* amorphous phase of In-Ga-Zn-O with 1:2:1 cation stoichiometry, In atom (neighbours O at 2.07, 2.09, 2.11, 2.15 and 2.34 Å; nearest metal Ga at 3.10 Å; 6.45 Å from the defect) at an O vacancy holding one H (charge 0; as H on metal; the missing O was bonded to 1 In and 2 Ga; nearest metals Ga at 1.9 Å, Ga at 1.9 Å, Zn at 3.0 Å, Ga at 3.1 Å and Ga at 3.2 Å): HSE06 on r2SCAN geometries (remark: not checked against measurements; a learned potential made the glass; this method's Ga and In couplings were 30 to 70% too small in two measured radicals; the isotropic part lacks core polarization; this form is never the stable one in HSE06) a_iso(¹¹⁵In) 205 MHz, smallest-magnitude eigenvalue of the In-115 hyperfine matrix 188 MHz, ¹¹⁵In hyperfine interaction along the principal axis of second-strongest coupling 190 MHz, ¹¹⁵In hyperfine coupling tensor principal component (largest in magnitude) 238 MHz
* bond-breaking step that turns adsorbed AlClI3 into adsorbed AlI3 plus chlorine adatom on Al/Ir-terminated IrAl(110): r2SCAN+rVV10//rev-vdW-DF2 (remark: this method puts whole depositions too far uphill; a bond is so stretched that an adsorbate may be little more than its pieces) surface reaction energy ΔE, each adsorbate in its own cell 0.36 eV
* Si dangling orbital (•Si≡Ge2O) in the near-interface region of HfO2/SiO2 on (001)-oriented Si0.75Ge0.25 strained to the Si lattice, 0.4 Å into the Si0.75Ge0.25 from interface 4, the lower (001) face of Si0.75Ge0.25 against SiO2, total charge 0, reaction: Si-H + H2O → Si-OH + H2: HISS + transition-state theory with a kT/h prefactor (remark: one path at one site in one model; more than one step, with one saddle converged; the products have a lower arrangement; not checked against measurements) decadic logarithm of the ZPVE-corrected rate constant of the reverse reaction in s⁻¹ at 125 °C -6.8, decadic logarithm of the ZPVE-corrected rate constant of the reverse reaction in s⁻¹ at 400 °C 1.5
* gaseous RuF2Cl⁻, quintet, anion of: chlorodifluororuthenium: PBE0-D3(BJ)//ωB97X-D3(BJ) quintet-to-triplet electronic energy change 0.23 eV
* Cu3Sn (P63/mmc), r2SCAN structure: hybrid DFT (HSE06) average Fermi velocity 12.8 ×10⁵ m/s
* diffusion of the Al vacancy along the Σ3 (112)[1-10] symmetric tilt grain boundary in L12 Al3Sc: RPBE (remark: not checked against measurements) activation energy for migration along [1-10] 0.88 eV, activation energy for migration along [11-1] 0.75 eV, lowest-direction migration energy relative to bulk -0.16 eV, migration barrier in the easiest direction minus the bulk's, plus the segregation energy -0.36 eV
* H-covered Si(001)-2×1, reaction Si3H8(g) + H* → Si2H5* + SiH4(g) (exchange with a surface group; the molecule's Si atom gives one of its own H atoms to the leaving group, and takes the surface's) at a surface Ge atom next to Si, 2.36 nm² cell: r2SCAN+rVV10 change in activation energy on including ZPE, with the adsorbed state as the initial state -0.05 eV, ΔE_ZPE of the TS with respect to the separated reactants -0.01 eV, ZPE shift of the initial-state adsorption energy (before reaction) 0.04 eV, ZPE correction to the reaction energy, separated reactants → separated products 0.00 eV
* Mg1 O1 (Fm-3m), primary Mg recoil, 184-atom cell, T = 0 K, struck atom bound to 6 O atoms, initial momentum tilted about 3° from [100] and 3° from the direction of a bonding partner, O atom 2.1 Å forward along the recoil axis at a lateral offset of 0.1 Å: r2SCAN molecular dynamics (remark: this method missed its lab check in oxides; from the kinematics of one head-on collision with a free atom) minimum incident H ion energy to transfer the threshold displacement energy (any surviving defect) 732 eV, minimum incident He ion energy to transfer the threshold displacement energy (any surviving defect) 231 eV, minimum incident B ion energy to transfer the threshold displacement energy (any surviving defect) 131 eV, minimum incident F ion energy to transfer the threshold displacement energy (any surviving defect) 114 eV, minimum incident Ar ion energy to transfer the threshold displacement energy (any surviving defect) 119 eV, minimum incident As ion energy to transfer the threshold displacement energy (any surviving defect) 151 eV
* bromellite (BeO), Ge(Be), q = +2, defect density 1×10²⁰ cm⁻³, without phonon-carrier scattering, orientational average: PBEsol (partly with r2SCAN force constants) + T-matrix and Boltzmann transport (remark: the same calculation in r2SCAN missed its lab check on dopants that give free carriers; the defect's scattering is probably a little low) lattice thermal conductivity κL at 300 K including only the force-constant perturbation of the defect 236 W/m·K
* the reaction Pt(CH3)3(Cp)* → Pt(CH2)(CH3)2(Cp)* + H* on Si-terminated PtSi(011) (axes b < a < c): rev-vdW-DF2 (remark: this method missed its lab check) transition-state energy relative to the adsorbed reactant 1.14 eV, TS energy vs. gas-phase reactant 0.31 eV
* H/Si(100)-(2×1) with H-Si-Si-H dimers, etch step (*Si)2(*SiH)SiH + H(g) → (*Si)2SiH2 + *SiH• (H• breaking the Si-Si dimer bond; biaxially strained by -2%), simulation cell of 1.14 nm²: r2SCAN+rVV10 (remark: its k-points omit Γ, so the gap may be too wide) pre-reaction highest occupied energy level of the slab with respect to vacuum -5.05 eV, LUMO level of the slab before the etch step (E_vac = 0) -3.39 eV
* clean GaAs(001)-c(4×4)β, reaction H2(g) → H* + H* (dissociative adsorption) at the two atoms of one dimer (bare As and bare As), the dimer is the middle one of its block, 1.28 nm² cell: HSE06-D3(BJ)//r2SCAN+rVV10 (remark: not checked against measurements; other bonds change too) energy of the product relative to the separated reactants 1.10 eV
* loss of Cl⁻ from GaCl2 on gas-phase electron attachment to leave neutral GaCl: PBE0-D3(BJ)//ωB97X-D3(BJ) (remark: not checked against measurements) thermochemical threshold at 0 K -1.41 eV
* a-HfO2 with an OH site density of 6.7 sites/nm², reaction O-H* + Hf(MeCp)2Me(OMe) → O-Hf(MeCp)2Me* + MeOH (Hf(MeCp)2Me(OMe) = methoxo(methyl)bis(methylcyclopentadienyl)hafnium), supercell area 1.19 nm², p_gas = 10 Pa: transition-state theory on r2SCAN+rVV10 (remark: this method missed its lab check on sticking probabilities; a lower path may exist; one patch of a glass that a learned potential made) common logarithm of the net per-site reaction rate in s⁻¹ at 150 °C, competition from other reactions ignored -0.3, common logarithm of the net per-site reaction rate in s⁻¹ at 250 °C, competition from other reactions ignored 1.4, common logarithm of the net per-site reaction rate in s⁻¹ at 350 °C, competition from other reactions ignored 0.8, common logarithm of the net per-site reaction rate in s⁻¹ at 450 °C, competition from other reactions ignored 0.2
* 4H-SiC (P63mc), W(Si), 4H phase, k-type Si position, uncharged, 2 unpaired e⁻, defect conc. 1E20/cm3, directional avg.: PBEsol (partly with r2SCAN force constants) + T-matrix and Boltzmann transport (remark: the same calculation in r2SCAN missed its lab check; leaves out scattering by the defect's spin or reorientation; from a small supercell, whose images affect the defect strongly) 300 K lattice thermal conductivity with phonon MFPs boundary-limited to 20 nm 25.0 W/m·K, 300 K lattice thermal conductivity with phonon MFPs boundary-limited to 100 nm 52.4 W/m·K, 300 K lattice thermal conductivity with phonon MFPs boundary-limited to 1000 nm 79.1 W/m·K
* the aqueous cleavage of the Ge-Ge bond of Ge(GeH3)(OH)2-GeH3 (a cluster model of germanium) by HF with HCl, 3 further explicit waters, etchant at 1 mol/L, its parts already together, an alternative to the lowest path found, associative path: PBE0-D3(BJ)/SMD//B3LYP-D4 (remark: this method missed its lab check; ωB97M-V's barriers for Ge and SiGe are far above those from measured etch rates) largest free energy barrier at 25 °C measured from the reactants or any preceding minimum 140.9 kJ/mol
* gas-phase electron-impact dissociative ionization e + AlCl3(OH2) → AlCl3⁺ + H2O + 2e: r2SCAN-D4//ωB97X-D3(BJ) (remark: not checked against measurements) thermochemical threshold at 0 K 12.26 eV
* the transition state of the gas-phase ligand exchange Pt(CH3)2(CO)2 + SiH2Cl2 → Pt(CH3)Cl(CO)2 + SiH2ClCH3, singlet path: ωB97X-D3(BJ) length of the developing silicon–carbon bond 1.96 Å, Mayer's bond order for the nascent silicon-carbon bond 0.88
* amorphous In-Ga-Zn oxide (In:Ga:Zn = 1:3:6), O vacancy (charge +1; the missing O was bonded to 1 Ga and 3 Zn; nearest metals Zn at 2.1 Å, Zn at 2.2 Å, Zn at 2.5 Å, Ga at 2.5 Å and Ga at 3.1 Å): HSE06 on r2SCAN geometries (remark: not checked against measurements; a learned potential made the glass; this form is never the stable one in HSE06) second-moment width √M2 of the full In, Ga and H ESR hyperfine envelope 50.2 mT, overall ESR hyperfine broadening from In, Ga and H nuclei (standard deviation σ, single dominant nucleus excluded) 28.3 mT, spin delocalization (participation ratio, fraction of the ~150-atom cell) 0.048
* a bilayer of α-In2Se3 (fourfold side down) on α-In2Se3 (fourfold side up) in AcBbA BcCaB stacking, under a vertical pressure of 8 GPa, sites lettered from the bottom, anions in capitals: optB86b-vdW (remark: not checked against measurements; a layer's own planes slip at some shifts, so it may keep its form only by symmetry; the stacking is a saddle in r2SCAN+rVV10 once the layers' own planes may shear) ΔV (top vacuum − bottom vacuum) -12.1 mV, rigid-layer shear mode frequency 28.6 cm⁻¹, interlayer breathing frequency ωLB in the rigid-layer model 47.5 cm⁻¹, electrostatic potential offset Δφ of the upper layer relative to the lower (averaged over atomic positions) -4.1 mV
* amorphous phase of In-Ga-Zn-O with 1:3:2 cation stoichiometry, Ga atom (bonded to 4 O; 3.68 Å from the defect) at interstitial H (charge -1; as H on metal; nearest metals Ga at 1.6 Å, Ga at 2.4 Å, Zn at 2.4 Å, Ga at 2.8 Å and Zn at 2.9 Å): HSE06 on r2SCAN geometries (remark: such values missed their lab check; a learned potential made the glass; usually not the lowest form at this charge; includes a lasting rearrangement of the glass) ⁷¹Ga NMR quadrupolar coupling parameter C_Q -17.3 MHz
* gaseous SeEtCl, name: chloro(ethyl)selenium: PBE0-D3(BJ)//ωB97X-D3(BJ) (remark: not checked against measurements) IP_vert 8.63 eV, adiabatic ionization energy (AIE) 8.53 eV, vertical electron affinity 0.15 eV, electron affinity (adiabatic) 1.46 eV, VDE of the anion 2.88 eV
* oxygen vacancy near the interface of silicon (111) with SiO2, 1.0 Å from interface 2 on the amorphous SiO2 side, bonded to 2 Si atoms, EF at the valence-band top of Si, relative to molecular O2: hybrid DFT (HSE06) (remark: one site in one model; not checked against measurements) formation energy for a defect charge of +1 6.95 eV, formation energy for a defect charge of 0 4.81 eV
* vapor-phase elimination of atomic O from IrO2I2 to give IrOI2: ωB97M-V//ωB97X-D3(BJ) (remark: not checked against measurements) bond cleavage energy at 0 K 3.23 eV